Simulation summary

Formula, Symmetry, System, Functional, Remark, Magnetic moment [Bohr magnetons per atom]
orthorhombic LuCrO3 (100) surface, -, 11.0 Å film, GGA-PBEsol, not the ground state, 0.6
Ti2AgZn, "P4/mmm, tetragonal", -, LDA, -, 0.0